Computed values

the H interstitial near the amorphous HfO₂/monolayer WSe₂ interface (0.3 Å into the monolayer WSe2 from interface 1, bonded to 1 O at charge +1, bonded to 1 Hf at charge -1) was studied in HSE06+D3(BJ) (remark: one site in one model; its depth differs with its charge), where its net spin moment of the cell at charge +1 equals 0.00 μB, its H–O bond length, the shortest bond of the H atom, in charge state +1 equals 0.970 Å and its net atomic charge on the H atom from IAO population analysis, charge state +1 equals 0.37 e.

Within optB88-vdW//rev-vdW-DF2, the reaction SiOC(CH3)(CHC(CH3)(O))* → acac* + Si* on Co/Si-terminated CoSi(100) (acac: acetylacetonate) (remark: not checked against measurements) is found to have a ΔE_rxn (species adsorbed separately) of 0.11 eV.

Within ωB97M(2)//PBE0-D3(BJ), the gas-phase reaction Al(C2H5)2Cl → Al(C2H5)2 + Cl (remark: not checked against measurements) is found to have a 298 K enthalpy of reaction of 513.8 kJ/mol.

Within r2SCAN ΔSCF on r2SCAN+rVV10 geometries, a C atom (in a molecule with no bond to the surface; bonded to H, 2 C and Co; one of 5 alike) of intact adsorbed CoCp(CO)2 on α-cristobalite SiO2(101) with 4.9 single silanols per nm² (coverage 0.61 per nm²) (remark: not checked against measurements) is found to have a core-level C 1s binding-energy shift (relative to C bonded to H, 2 C and Co in gaseous CoCp(CO)2) of -0.04 eV, an initial-state part of the C 1s shift (relative to C bonded to H, 2 C and Co in gaseous CoCp(CO)2) of 0.62 eV and a final-state (screening) part of the C 1s shift (relative to C bonded to H, 2 C and Co in gaseous CoCp(CO)2) of -0.66 eV.

Within ωB97M-V//r2SCAN+rVV10, tetrakis(tert-butoxo)hafnium adsorbed on a full inhibitor layer of butanethiol (bound by BuSH + OH* → C4H9S* + H2O; 3.3 per nm²), less one molecule per cell, on a-HfO₂ (6.7 OH/nm²) (1.19 nm² cell) (remark: not checked against measurements; crowded by its periodic images; one patch of a glass that a learned potential made) is found to have an E_ads of the molecule (negative = bound) of -1.24 eV.

Hf in place of Zr at the 180° domain wall on (110) in polar orthorhombic (Pca21) Hf0.5Zr0.5O2 (with the tetragonal pattern reversed and the polar layers in register, cations ordered in planes that alternate along c, charge 0, defect at (0, 0.5, 0.5) of the non-polar parent's cell, one defect per 74 Å² of wall, wall moving with oxygen crossing the cation plane) was studied in PBEsol on r2SCAN+rVV10 geometries (remark: not checked against measurements; depends on the cell's width), where its Eb (wall step through the defect, easier direction) equals 0.276 eV, its barrier to the wall stepping through the defect in the less favourable direction equals 0.276 eV, its overall activation energy for the domain wall to cross the defect, easier direction equals 0.276 eV, its highest overall energy barrier for domain-wall motion past the defect in the harder direction equals 0.276 eV and its activation energy for motion of an equal area of pristine domain wall equals 0.256 eV.

Within r2SCAN+rVV10//rev-vdW-DF2, CH₃CHC on Si-terminated hexagonal MoSi₂(10-11) (remark: the same calculation in rev-vdW-DF2 missed its lab check) is found to have a formation energy ΔEf with respect to gaseous CH₄ and H₂ of 2.74 eV.

Cr solute substituting for Fe at the screw dislocation with Burgers vector 1/2⟨111⟩ in Fe (elemental iron) (space group Im-3m) (Burgers vector 1/2⟨111⟩, line along ⟨111⟩, one defect per 7.4 Å of line) was studied in RPBE, where its Cr nearest-neighbour distance at the dislocation core equals 2.46 Å, its q_Löwdin(Cr) at the dislocation core equals 0.21 e, its distance r from the core center, most stable site equals 9.3 Å and its excess Voronoi volume of its most stable site in the clean dislocation core equals -0.3 %.

Within rev-vdW-DF2 on r2SCAN+rVV10 geometries, the reaction Si-H + HF → Si-F + H2 of one molecule with one Si-H bond in amorphous Si₅₂N₅₆H₁₆ (a model of Si-rich SiN:H at 13 at.% H concentration) (at one 1.49 Å bond picked for a low product, with the attacked Si bonded to 1 H and 3 N, and the leaving H to 1 Si) (remark: the same calculation in r2SCAN+rVV10 missed its lab check on reaction energies; the glass is a bond-switching model) is found to have a net reaction energy (zero at infinitely separated molecule and glass, byproduct evolved as free gas, exothermic negative) of -1.49 eV.

The reaction HfCp(NMe2)3 → C11H22HfN3* + H* (by C-H scission; HfCp(NMe2)3 = (cyclopentadienyl)tris(dimethylamido)hafnium) at a full inhibitor layer of isopropanol (bound by iPrOH → C3H7O* + ½ H2; 3.8 per nm²), less one molecule per cell, on bare Ru(0001) (1.57 nm² cell, gas at 10 Pa) was studied in transition-state theory on optB88-vdW//r2SCAN+rVV10 (remark: not checked against measurements; an unconfirmed saddle; the inhibitors move aside, over an unknown barrier; with estimated vibrations), where its Arrhenius activation energy for reaction from the adsorbed state (250 °C) equals 0.53 eV, its log10(k/s⁻¹) from the adsorbed state at 250 °C equals 8.0, its log10 of the backward rate constant (s⁻¹) at 250 °C equals 6.3 and its log10 of the reaction probability at 250 °C equals -3.3.

Within PBE0-D3(BJ)/SMD//B3LYP-D4, the rupture of the Si–N bond of Si(NH₂)₃-N(SiH₃)₂ (a molecular model of silicon nitride) by the OH⁻ anion together with the N(CH₃)₄⁺ cation in water (3 further explicit waters, etchant at 1 mol/L, its parts already together, associative path) (remark: this method missed its lab check) is found to have a Gibbs free energy of association of the separated reactants into the reactant complex at 25 °C of 16.9 kJ/mol, a G(TS1) − G(separated reactants) for Si–O formation at 25 °C of 53.9 kJ/mol, a G(adduct intermediate) − G(separated reactants) at 25 °C of 31.4 kJ/mol, a G_rel of transition state 2 (H transfer and Si–N bond rupture, 25 °C, zero at the isolated reactants) of 54.8 kJ/mol and a free energy of the product complex with respect to the isolated reactants at 25 °C of -25.4 kJ/mol.

a N3≡Ga• dangling bond near the SiO₂/GaN polar-face interfaces (0.6 Å into the GaN from interface 1, the Ga face, (0001), of GaN against SiO2) was studied in HISS (remark: one site in one model; the same calculation in HSE06 failed its lab check on Si and SiC), where its +1/0 trap level above the GaN valence band edge equals 3.41 eV.

The W(Zr) defect in ZrSi₂ (zirconium disilicide) (space group Cmcm) was studied in RPBE (remark: not checked against measurements), where its formation energy relative to the most stable W site in the extreme Zr-rich limit, where a native defect has zero formation energy equals 0.88 eV, its formation energy relative to the most stable W site in the extreme Si-rich limit, where a native defect has zero formation energy equals 0.00 eV and its relative formation energy of W (most stable site = 0) at chemical potentials midway between the two limits equals 0.00 eV.

Within DFT-LDA, polar orthorhombic (Pca21) ZrO2 with Sc on 6.25% of the cation sites and compensating vacancies on 1.56% of the O sites (clamped to the polar phase's (001) plane at +1% biaxial strain, in its own lowest orientation, one quasi-random Zr30Sc2O63 cell) (remark: not checked against measurements) is found to have a theoretical band-gap energy (counting any defect levels) of 3.39 eV.

Within HSE06 on r2SCAN+rVV10 geometries, wurtzite-type AlN with lanthanum substituted on 16.7% of the cation sites ((0001) film at +3% biaxial strain, one quasi-random Al40La8N48 cell, lowest unconstrained path found for polarization reversal in 48 formula units) (remark: not checked against measurements) is found to have an energy barrier for polarization reversal of 33.1 meV per formula unit.

Within DFT-LDA, a parallel bilayer of InSe in AbbA AbbA stacking (at +2% biaxial strain, sites lettered from the bottom, anions in capitals) (remark: not checked against measurements) is found to have a relative energy with respect to AbbA BccB stacking of 94.10 meV per unit cell and an interlayer spacing d (between the facing atomic planes) of 3.713 Å.

an added Mo atom in a-SiN:H (H content 20 at.%) (charge +2, mean over cells' lowest sites) was studied in r²SCAN (remark: the glass is a bond-switching model), where its net Bader charge of Mo equals 1.28 e and its N↑ − N↓ equals 2 μB.

Pd₅TlP (space group P4/mmm) (r2SCAN structure) was studied in HSE, where its G/A (ballistic) across (001) equals 0.271 ×10¹⁵ S/m², its G/A (ballistic) across (100) equals 0.192 ×10¹⁵ S/m², its G/A (ballistic) across (110) equals 0.206 ×10¹⁵ S/m², its G/A (ballistic) across (101) equals 0.212 ×10¹⁵ S/m² and its G/A (ballistic) across (111) equals 0.212 ×10¹⁵ S/m².

Ni2ZrAl (space group Fm-3m) ((001) top surface, current in that plane and perpendicular to [110], single crystal with fully diffuse surfaces) was studied in RPBE + a Boltzmann size-effect model (remark: not checked against measurements; its bulk resistivity comes from a calculation that missed its lab check; the lattice has imaginary phonons at 295 K in one or more functionals), where its resistivity at 295 K for a film thickness of 5 nm equals 64.2 μΩ cm, its resistivity at 295 K for a film thickness of 10 nm equals 61.7 μΩ cm and its resistivity at 295 K for a film thickness of 20 nm equals 60.5 μΩ cm.

Within r²SCAN, oxygen vacancy containing a single hydrogen atom, low-density amorphous InGaZnO₄, 4.75 g/cc (charge 0, with H bonded to Ga at 1.66 Å, In at 1.98 Å, and 2.77 Å from the nearest O) (remark: a learned potential made the glass) is found to have a H Bader charge of -0.47 e.

The reaction Mo(PhEt)2 → C16H19Mo* + H* (by C-H scission; Mo(PhEt)2 = bis(ethylbenzene)molybdenum) at a full inhibitor layer of bis(dimethylamino)dimethylsilane (bound by SiMe2(NMe2)2 → SiC4H12N* + C2H6N*; 1.3 per nm²), less one molecule per cell, on pristine W(110) (1.48 nm² cell) was studied in r2SCAN+rVV10 (remark: not checked against measurements; crowded by its periodic images), where its activation barrier from the adsorbed state equals 0.53 eV.

Within HISS, near-interface V_O, a-Al₂O₃ on bixbyite In₂O₃(001) (0.0 Å into the bixbyite In2O3 from interface 1) (remark: one site in one model; a metastable level in HSE06; the same calculation in HSE06 missed its lab check) is found to have a +2/+1 thermodynamic transition level with respect to the VBM of bixbyite In₂O₃ of 3.29 eV and a +1/0 thermodynamic transition level with respect to the VBM of bixbyite In₂O₃ of 2.54 eV.

Within DFT-LDA, P42/nmc-phase HfO₂ whose cation sites are 3.12% Ca and whose O sites are 1.56% vacant, the vacancies compensating the dopant (clamped to the polar phase's (001) plane at -3% biaxial strain, in its own lowest orientation, one quasi-random Hf31CaO63 cell) (remark: the same calculation in r2SCAN+rVV10 missed its lab check) is found to have an orientationally averaged static dielectric constant, clamped cell of 40.9, a total (electronic + ionic) out-of-plane dielectric constant at fixed strain, with the fourfold axis normal to the film of 18.9, a smallest principal component of the clamped static dielectric tensor of 18.9, an intermediate principal low-frequency dielectric constant at constant strain, ionic plus electronic of 44.6 and a largest principal static εr at constant strain of 59.1.

the gas-phase reaction RuCp2 + SiCl(OSiH3)3 → RuCpCl + Si(OSiH3)3(cyclo[CHCHCHCHCH]) (second reactant: a molecular model of a chloride; surface modeled: silica) was studied in r2SCAN-D4//ωB97X-D3(BJ) (remark: not checked against measurements), where its H(products) − H(reactants) at 298 K equals 254.1 kJ/mol.

Within r2SCAN+rVV10, single Pt atom on freestanding graphene containing a C monovacancy at 4% biaxial tension (where it lands) (remark: this method missed its lab check) is found to have a magnitude of z relative to the sheet midplane of 0.96 Å.

the ligand redistribution SiCl₄(g) + SiH₂I₂(g) → SiCl₃I(g) + SiH₂ClI(g) was studied in transition-state theory with Eckart tunneling on r2SCAN-D4//ωB97X-D3(BJ) (remark: not checked against measurements), where its decadic logarithm of the reaction rate constant in cm³ per molecule per second at 100 °C in the high-pressure limit equals -40.0, its decadic logarithm of the reaction rate constant in cm³ per molecule per second at 200 °C in the high-pressure limit equals -34.7, its decadic logarithm of the reaction rate constant in cm³ per molecule per second at 300 °C in the high-pressure limit equals -31.2 and its decadic logarithm of the reaction rate constant in cm³ per molecule per second at 400 °C in the high-pressure limit equals -28.8.

Within rev-vdW-DF2, a cluster of 6 Au atoms on a WS₂ monolayer (unreacted with the surface) (remark: the same calculation in r2SCAN+rVV10 missed its lab check; the flat form isn't level) is found to have an energy of the heaped or upright form less the flat-lying form of -0.18 eV.

Rh(acac)(CO)2 adsorbed on Rh(111) precovered with 3.8 NH per nm² (1.57 nm² cell, acac: acetylacetonate) was studied in optB88-vdW//rev-vdW-DF2 (remark: the same calculation in rev-vdW-DF2 missed its lab check on clean surfaces), where its adsorbate binding energy (negative = attractive) equals -2.91 eV and its change in adsorption energy relative to the clean surface (positive = weaker binding) equals 0.36 eV.

The reaction Si-OH + HF → Si-F + H2O of one molecule with one Si-OH bond in amorphous SiO2 with one OH group to six Si (modelled as Si36O75H6) (at one 1.6 Å bond picked for a low product, with the attacked Si bonded to 4 O, and the leaving O to 1 H and 1 Si at an angle of 118° to the bond, at the transition state) was studied in r2SCAN+rVV10 (remark: the glass is a bond-switching model; the highest of 2 saddles), where its imaginary-mode wavenumber with the rest of the host held rigid equals 499 cm^-1, its distance between the attacked Si and the leaving O equals 1.73 Å, its Si–F distance (attacked atom to the molecule's F) equals 2.00 Å, its distance between the F of the molecule and the transferred H equals 1.29 Å and its interatomic distance between the departing O and the migrating H equals 1.11 Å.

Within LDA on r2SCAN+rVV10 geometries, a vacuum-separated ZrO₂ (111) slab containing 5 cation planes and constructed from the non-centrosymmetric orthorhombic structure (space group Pca2_1) (polar axis c, at +3% biaxial strain, with 1 × (OH⁻ added on the positive face and H⁺ added on the negative face) per 49 Å² cell) (remark: not checked against measurements; sensitive to the arrangement of H) is found to have a vacuum level difference between the polar faces (positive minus negative) of 0.73 eV.

One N2 molecule in Si₃₂C₁₆O₄₈H₃₂ model of organosilicate glass (SiCOH) in which one bridge in four is CH₂ was studied in rev-vdW-DF2 on r2SCAN+rVV10 geometries (remark: not checked against measurements; the glass is a bond-switching model; in some cells the top is approximate, as no saddle converged), where its 5-cell median of the bottleneck energy on the easiest permeation path through the glass, relative to the permeant in vacuum equals 0.69 eV and its median of ETS − E_min for diffusion over 5 cells (TS: highest point of the easiest path through the glass, min: lowest-energy site) equals 0.95 eV.

The reaction Si-N + HF → Si-F + H-N of one molecule with one Si-N bond in a-Si₃N₄ (mean over 3 typical bonds) was studied in PBE0-D3(BJ) on r2SCAN+rVV10 geometries (remark: the same calculation in r2SCAN+rVV10 missed its lab check on reaction energies; a learned potential made the glass; many such bonds gave no path; at some sites the attacked bond doesn't fully break), where its energy of the product minus that of the free molecule plus the empty glass equals 0.09 eV.